Calculated properties

According to optPBE-vdW, the (010) facet of titanium orthosilicate (TiSiO₄) in P2₁/c, No. 14 (8.8 Å thick) (remark: doubtful: it includes the strain energy of another functional's geometry) has a specific surface energy of 0.93 J/m².
According to HSE03, intermetallic CaPd₆Cu₆ in C2/m, No. 12 has an average DOS within approximately ±0.4 eV of the Fermi level of 0.226 states/eV per atom.
At the SevenNet-0 (machine-learned potential) level, a neutral Ni vacancy in CrNi3 in P63/mmc (24-atom cell, Ni-rich) shows an energy of formation of 1.64 eV.
At the HSE06 level, intermetallic SrIr₅Zn₇ in C2, No. 5 shows an average DOS within approximately ±0.4 eV of the Fermi level of 0.362 states/eV per atom.
According to MACE-MPA-0 (machine-learned potential), neutral antisite magnesium on the cadmium sublattice (site 1 of 3) in ordered Mg₀.₁₂₅Cd₀.₇₅Zn₀.₁₂₅S in P4̄2m, No. 111 (32-atom supercell, referenced to the pure elements) has an energy of formation of -1.51 eV.
According to r²SCAN, a neutral Ga-on-Ca antisite in Ca2PtZn3Ga4 in P-4m2 (30-atom cell) has an average outward breathing displacement of the defect's nearest neighbours of 0.008 Å and a maximum displacement of a host atom from its unrelaxed position of 0.163 Å.
At the r²SCAN+rVV10 level, an isolated sheet of Pb₅S₂I₆ in C2/m, No. 12 (2L) shows an average distance from each atom to its closest neighbor of 2.992 Å, a vertical distance between the top and bottom atoms of 13.44 Å and an average interlayer spacing of 6.708 Å.
According to HSE12, intermetallic RhPd₄Ni₄ in I4/mmm, No. 139 has an average DOS within approximately ±0.2 eV of the Fermi level of 0.380 states/eV per atom, a spin polarisation of the electronic states near the Fermi level of -53.89 % and a highest spin moment of any atom of 1.292 μ_B.